DFT results

compound  space group  functional  remark  highest Γ-point phonon frequency [cm⁻¹]
SrVO2(PO4)  P21/c  r2SCAN  without LO-TO splitting  1143
C4H10Hg2O6P2  P21/c  r²SCAN+rVV10  without LO-TO splitting  3071
BaZn2As2  Fddd, #70  r²SCAN+rVV10  without LO-TO splitting  238
Sr2BiIrO6  R-3, #148  r2SCAN  has imaginary modes; without LO-TO splitting  661
SrNb2O6  Pbam  r2SCAN  without LO-TO splitting  863
InGaF4  C2/c, #15  r2SCAN  without LO-TO splitting  596
double perovskite Sr2LuRuO6  -  r2SCAN  without LO-TO splitting  765
Ba3ZnRu2O9  P63/mmc  r2SCAN  without LO-TO splitting  758
BaCu2S2  I4/mmm, #139  r2SCAN  without LO-TO splitting  296
pyrochlore samarium stannate  -  r2SCAN  without LO-TO splitting  725
AgIrTeO6  P-31c, #163  r2SCAN  without LO-TO splitting  651
RbNa5Be8O11  P-1, #2  r2SCAN  without LO-TO splitting  1083
InGaTeO6  P-31c  r2SCAN  without LO-TO splitting  748
BiMnO(AsO4)  P-1, #2  r²SCAN+U  without LO-TO splitting  828
CuAu2PS4  P1, #1  r2SCAN  without LO-TO splitting  501
Ag2CdP2S6  C2/c, #15  r²SCAN+rVV10  without LO-TO splitting  553